Simulation summary

OH-covered m-HfO2(-111) (terminal hydroxyls: 2.3 nm⁻², bridging hydroxyls: 2.3 nm⁻²), reaction HfCp(NMe2)3 → Hf(C5H5)(NMe2)2* + NMe2* (HfCp(NMe2)3 = (cyclopentadienyl)tris(dimethylamido)hafnium), at a gas pressure of 10 Pa, in a 1.31 nm² simulation cell
functional: transition-state theory on rev-vdW-DF2//r2SCAN+rVV10
remark: this method missed its lab check on sticking probabilities; the product can fall back, so it assumes a further step that takes 1 s; with estimated vibrations
log10 of the net rate per site in s⁻¹ at 150 °C, ignoring competing reactions: 1.4
log10 of the net rate per site in s⁻¹ at 250 °C, ignoring competing reactions: -1.0
log10 of the net rate per site in s⁻¹ at 350 °C, ignoring competing reactions: -3.7
log10 of the net rate per site in s⁻¹ at 450 °C, ignoring competing reactions: -5.7